formula  symmetry  system  functional  remark  work function φ [eV]
Zr<sub>6</sub>PdIn  #139  (1 0 0) surface, film 8.8 angstroms in thickness  HSE12s  -  3.79
Sc<sub>2</sub>Te  -  film, in (100) orientation,, ca. 8 Å thick, outermost scandium exchanged for indium  HSE  -  4.00
Au<sub>7</sub>Ag<sub>6</sub>  #166  (10-11) surface, film 4.6 angstroms in thickness  HSE  doubtful  4.80
CaIrSn  -  film, in (100) orientation,, thickness t ≈ 11 Å (ordered-cell indices), Sr substitution at the outermost Ca sites  WC  -  3.03
Ag2TeI4  I4/m  (100) surface, 4.0 Å film  r²SCAN  -  5.84
MgHf<sub>2</sub>Ir<sub>3</sub>  #123  (1 0 1) surface, film 12.0 angstroms in thickness  r²SCAN  -  3.65
CV<sub>2</sub>  #60  (1 1 0) surface, film 10.6 angstroms in thickness  HSE  -  2.93
CaMgYZn  -  film, in (110) orientation,, ca. 10 Å thick, outermost calcium exchanged for barium  r²SCAN  -  2.66
Hf<sub>4</sub>NbC<sub>2</sub>N<sub>3</sub>  #8  (0 1 0) surface, film 9.0 angstroms in thickness  vdW-DF3-opt1  -  2.99
Eu<sub>2</sub>RuH<sub>6</sub>  #225  (1 1 0) surface, film 5.2 angstroms in thickness  r²SCAN  -  2.44
Zr2ZnAl  Amm2  (010) surface, 10.1 Å film  r2SCAN+rVV10+SOC  -  3.36
AlCu  -  film, in (010) orientation,, thickness t ≈ 8 Å (ordered-cell indices), In substitution at the outermost Al sites  GGA-PBEsol  -  4.33